Computed values

MS-B86bl run on NiCu2 (P-3m1), (0001) surface, 18.4 Å film finished: work function Φ = 4.8 eV
r²SCAN run on Y4PtIn3(110) surface (P4/mmm, no. 123), 5.0 Å film finished: work function Φ = 3.2 eV
HSE06 run on Nb4W3Mo4(110) surface (C2/m, no. 12), 13.3 Å film finished: work function Φ = 4.3 eV
r²SCAN run on Sc4IrNi2(0001) surface (R-3m, no. 166), 7.2 Å film finished: work function Φ = 2.7 eV
PBEsol run on Ni8Sb (I4/mmm), (001) surface, 7.2 Å film finished: work function Φ = 4.9 eV
r2SCAN+rVV10 run on Nb7Ir6(10-11) surface (R-3m, no. 166), 13.4 Å film finished: work function Φ = 4.5 eV
HSE06 run on HfZrBi(110) surface (I4mm, no. 107), 5.3 Å film finished: work function Φ = 3.9 eV
HSE06 run on Ca3MgIn4 (P4/mmm), (110) surface, 13.1 Å film (remark: doubtful: the cell's symmetry or starting geometry may have kept it from a lower structure) finished: work function Φ = 3.4 eV
r2SCAN+D4 run on LaAg2Al2(100) surface (I4/mmm, no. 139), 4.5 Å film finished: work function Φ = 3.9 eV
r²SCAN run on SrRhAuGa2 (P4/nmm), (110) surface, 6.5 Å film finished: work function Φ = 3.6 eV
SOGGA run on Y3PdAl5(10-10) surface (P-62m, no. 189), 6.0 Å film finished: work function Φ = 3.2 eV
TM run on Au3Cu2(001) surface (Immm, no. 71), 15.0 Å film finished: work function Φ = 5.0 eV
rev-vdW-DF2 run on TiHfNbC3(110) surface (I4mm, no. 107), 8.9 Å film finished: work function Φ = 4.2 eV
r2SCAN+SOC run on Pt3In8Ga(111) surface (Pm-3m, no. 221), 3.7 Å film finished: work function Φ = 4.2 eV
r2SCAN+D3(BJ)-ATM run on NbMoRuC (P-6m2), (11-20) surface, 4.5 Å film finished: work function Φ = 3.9 eV
HSE12 run on V7Ru(100) surface (I4/mmm, no. 139), 6.3 Å film finished: work function Φ = 4.9 eV